- clean (0001) facet of Ru, TiI4 adsorbed, 1.01 nm² cell: r2SCAN+rVV10 change in the cell's dipole moment on adsorption (positive if its positive end points outward) 0.07 e Å, change in work function on adsorption -0.17 eV, zero-point correction to the adsorption energy 0.01 eV, harmonic entropy of adsorption (250 °C, 1 bar) -196 J/(mol K)
- electron-induced dipolar dissociation of gaseous CH₃I into I⁻ and CH₃⁺: CCSD(T)//ωB97X-D3(BJ) (remark: not checked against measurements) thermochemical threshold energy at 0 K 9.18 eV
- amorphous Al₂O₃ with 7.2 OH groups/nm², Cl atom (bonded to Hf; accepting an H bond from O; Cl-Hf 2.47 Å; one of 2 alike) of intact adsorbed HfCl4, coverage 0.90 per nm²: r2SCAN+rVV10 (remark: one small patch, and a learned potential made the glass; the surface is metastable, as it has a lower form; a bond of the surface opens) hydrogen-bond length from H to its acceptor (accepted from O) 2.55 Å, height above the adsorbate-free surface's top heavy atom 1.2 Å
- a-In–Ga–Zn–O with cation ratio In:Ga:Zn = 1:3:6, hydroxyl's O at interstitial H (charge +1): r2SCAN with a full core hole (remark: such values missed their lab check; a learned potential made the glass; some sites aren't minima in HSE06; some sites include a lasting rearrangement of the glass) scatter (1σ) of the shift of the centroid of the O K-edge absorption (over 15 sites) 0.18 eV, shift of the centroid of the O K-edge absorption (relative to the same atom without the defect, mean over the 3 sites where it's bonded to 1 Ga and 1 Zn) 0.89 eV, shift of the centroid of the O K-edge absorption (relative to the same atom without the defect, mean over the 3 sites where it's bonded to 1 In and 2 Zn) 0.95 eV, shift of the centroid of the O K-edge absorption (relative to the same atom without the defect, mean over the 3 sites where it's bonded to 3 Zn) 0.87 eV